DFT results

With DFT (PBEsol), we obtain for Co substituting for Si (site 2 of 2) in Pd2Si (P31m) (1 in 9) a ΔE_sub of 2.87 eV. With DFT (PBEsol), we obtain for H replacing O in tetragonal AsBiCa₄O (#107) (1 in every 5 substituted) a ΔE_sub of 5.64 eV. With r2SCAN meta-GGA, we obtain for Bi substituting for S (next to 1 Co and 3 Cr) in Cr4CoGaS8 (F-43m) (1 in 32) a ΔE_sub of 2.61 eV. Calculations on Se replacing Zn in monoclinic Ag₂O₄SiZn (#7) (1 in every 4 substituted) with DFT (PBEsol) yield a ΔE_sub of 3.33 eV. Calculations on In substituting for Mg in CsRbMg2Bi2 (P4mm) (1 in 8) with PET-OMAD-S+D3(BJ) (machine-learned potential) yield a ΔE_sub of 0.73 eV. With DFT (PBEsol), we obtain for Te replacing I in tetragonal CaCl₂Cs₂I₂ (#139) (1 in every 10 substituted) a ΔE_sub of 2.79 eV. Calculations on Ca replacing Sr (next to 12 Rh and 6 Zn) in orthorhombic Rh₅Sr₂Zn₅ (#47) (1 in every 4 substituted) with HSE06 hybrid DFT (remark: doubtful: it includes the strain energy of another functional's geometry) yield a ΔE_sub of -0.05 eV. With HSE06 hybrid DFT, we obtain for Si replacing Ge (next to 4 Ni, 1 Pd and 4 Pt) in tetragonal Ge₂Ni₂PdPt (#99) (1 in every 8 substituted) a ΔE_sub of -0.72 eV.